Q: What does RPBE on r²SCAN+rVV10 geometries give for individual Al atom on a free-standing 1H-MoS₂ membrane with a defect cut from its upper face by removing one Mo and three S atoms bonded to it (remark: not checked against measurements; the top is a crossing of two electronic states; leaving the opening costs more)?
A: The activation energy for passing through the sheet from above, starting from the landing site is 0.48 eV.

Q: What does rev-vdW-DF2 give for Si₂Cl₆ adsorbed on the silicon-terminated (021) face of the C49 polymorph of TiSi₂ (a axis shortest, b axis longest)?
A: The intramolecular Cl–Si bond length of the adsorbed species is 2.05 angstrom and the Si-Si bond length of the adsorbed species is 2.37 angstrom.